First-principles data

MgCd4Se5 [I-4], (100) surface, 19.1 Å film by PBEsol -> surface energy γ 0.65 J m-2
cubic Rb2KCoH6 [Fm-3m], (110) facet, 5.9 Å thick by PBEsol -> surface energy γ 0.36 J m-2
trigonal Ru2CoNi3 [P3m1], (11-20) facet, 5.2 Å thick by PET-OMat-S (machine-learned potential) -> surface energy γ 2.51 J m-2
orthorhombic HfV2P [Cmcm], (100) facet, 8.3 Å thick by r²SCAN+SOC (remark: doubtful: it includes the strain energy of another functional's geometry) -> surface energy γ 2.76 J m-2
trigonal Y3IrAg2 [P-3m1], (10-10) facet, 17.1 Å thick by PBEsol -> surface energy γ 1.20 J m-2
cubic WRu12 [Im-3], (001) facet, 10.7 Å thick by r²SCAN+SOC (remark: doubtful: it includes the strain energy of another functional's geometry) -> surface energy γ 2.86 J m-2
hexagonal TiCu2 [P6/mmm], (10-10) facet, 7.3 Å thick by PBEsol -> surface energy γ 2.39 J m-2
orthorhombic LaIrAl2 [Cmcm], (001) facet, 3.7 Å thick by vdW-DF-C09 (remark: doubtful: it includes the strain energy of another functional's geometry) -> surface energy γ 1.74 J m-2
trigonal TaMoSi2C4 [P3m1], (11-20) facet, 7.8 Å thick by r2SCAN -> surface energy γ 2.15 J m-2
CaMg4La5 [P4/mmm], (110) surface, 5.6 Å film by HISS (remark: doubtful: it includes the strain energy of another functional's geometry) -> surface energy γ 0.76 J m-2
trigonal NaPdO6I [P312], (11-20) facet, 5.1 Å thick by WC (remark: doubtful: it includes the strain energy of another functional's geometry) -> surface energy γ 1.34 J m-2
trigonal Li2BaCaP2 [P-3m1], (11-20) facet, 11.0 Å thick by SCAN+rVV10 (remark: doubtful: it includes the strain energy of another functional's geometry) -> surface energy γ 0.87 J m-2